DFT results

* Li2TaSbO6 (space group R3), neutral Sb vacancy, 40-atom cell, from the pure elements: MACE-MPA-0 (machine-learned potential) defect formation enthalpy ΔH_f 11.73 eV
* ordered Ge0.5Si2.5N4 (space group I-4), neutral Si vacancy (site 2 of 2), 28-atom cell, from the pure elements: MACE-MPA-0+D3(BJ) (machine-learned potential) defect formation enthalpy ΔH_f 10.99 eV
* Pb2ZrTiO6 (space group P4mm), neutral Ti-on-Pb antisite, 30-atom cell, from the pure elements: PET-MAD-S 1.6+D3(BJ) (machine-learned potential) defect formation enthalpy ΔH_f -0.82 eV
* AgTaO3 (space group R-3c), neutral Ag-on-Ta antisite, 40-atom cell, from the pure elements: DFT (PBEsol) defect formation enthalpy ΔH_f 11.91 eV
* K3AuGe4 (space group Pmmn), neutral Ge vacancy (site 2 of 2), 32-atom cell, from the pure elements: DFT (PBEsol) (remark: doubtful) defect formation enthalpy ΔH_f 1.57 eV
* In2AlN3 (space group Imm2), neutral N vacancy (next to 1 Al), 30-atom cell, from the pure elements: PET-OMAD-S (machine-learned potential) defect formation enthalpy ΔH_f 1.61 eV
* zinc-blende InAs, neutral antisite As on the In sublattice, 32-atom cell, As-rich: optB88-vdW (remark: doubtful: it includes the strain energy of another functional's geometry) defect formation enthalpy ΔH_f 1.16 eV
* HfTi2N3 (space group I4/mmm), neutral N vacancy (next to 1 Hf and 5 Ti), 30-atom cell, from the pure elements: r2SCAN meta-GGA (remark: doubtful: it includes the strain energy of another functional's geometry) defect formation enthalpy ΔH_f 3.50 eV